Calculated properties

gaseous SePhCl, name: chloro(phenyl)selenium by G0W0@ωB97X-D3(BJ)//ωB97X-D3(BJ) (remark: not checked against measurements) → ionization energy of occupied level 15, counted from the highest, degenerate levels grouped 20.1 eV, ionization energy of occupied level 16, counted from the highest, degenerate levels grouped 21.5 eV, ionization energy of occupied level 17, counted from the highest, degenerate levels grouped 24.0 eV, ionization energy of occupied level 18, counted from the highest, degenerate levels grouped 24.0 eV, ionization energy of occupied level 19, counted from the highest, degenerate levels grouped 25.7 eV, ionization energy of occupied level 20, counted from the highest, degenerate levels grouped 26.9 eV